Calculated properties

compound & space group & theory & result \\
\hline
F$_{7}$MnSi & P2$_{1}$ & r2SCAN+U+rVV10 & calculated min. direct gap 2.58 eV \\
AsClTe & P$\bar{3}$m1 & HISS & band gap calculated with HISS 2.18 eV; calculated excess of the smallest direct bandgap over the fundamental bandgap at the HISS level 0.06 eV \\
Ba$_{2}$CoO$_{6}$Te & I4/mmm & DFT (r2SCAN) & calculated energy gap 1.05 eV \\
BrCl$_{2}$Cu$_{3}$ & I$\bar{4}$m2 & r2SCAN+rVV10 & D$_{calc}$ 4.74 g/cm3; formation energy with respect to competing phases 21 meV atom⁻¹; crystal binding energy relative to isolated atoms 3.23 eV atom⁻¹ \\
EuTiO3 & I4/mcm & DFT (r2SCAN) & formation enthalpy -3.47 eV atom⁻¹ \\
Rb3AuPb4 & Pmmn & r2SCAN+rVV10 & D$_{calc}$ 6.68 g/cm3; formation energy with respect to competing phases -18 meV atom⁻¹; crystal binding energy relative to isolated atoms 2.67 eV atom⁻¹ \\
Ir$_{4}$Pd$_{3}$PtTh$_{4}$ & Pmmm & DFT (r2SCAN) & formation enthalpy -0.95 eV atom⁻¹ \\
C$_{8}$O$_{2}$Ta$_{9}$ & R$\bar{3}$m & r2SCAN+rVV10 & cell volume per atom 11.2 A^3/atom \\
AgCoF$_{6}$K$_{2}$ & Fm$\bar{3}$m & DFT (r2SCAN) & formation enthalpy -2.39 eV atom⁻¹ \\
Si$_{6}$Ta$_{2}$W & C222 & DFT (r2SCAN) & formation enthalpy -0.38 eV atom⁻¹ \\
Cd(OH)$_{2}$·H$_{2}$O & Pmn2$_{1}$ & r2SCAN+D3 & D$_{calc}$ 3.95 g/cm3; formation energy with respect to competing phases 8 meV atom⁻¹ \\
BaTe2 & I4/mcm & r2SCAN with spin-orbit coupling & spin splitting at the top of the valence band with the r2SCAN meta-GGA 0.000 meV; Rashba parameter at the VBM (r2SCAN) 0.00 eV Å; r²SCAN spin-splitting energy ΔE at the CBM 0.000 meV; CBM Rashba splitting parameter calculated with r²SCAN 0.00 eV Å; valence-band-edge valley splitting calculated with r²SCAN 0.000 meV \\